Calculated properties

CaFH (P4/nmm)
functional: SCAN+rVV10
volume: 13.3 Å³ per atom